Computed values

formula & space group & system & method & surface energy per unit area [J m⁻²] \\
\hline
PbCd2STe2 & P3m1 & (11-20) surface, 9.3 Å film & HSE & 0.2 \\